Simulation summary

1. Pt₂Al [Pmma, No. 51]: r²SCAN longest distance from Al to its first shell of neighbours 2.992 Å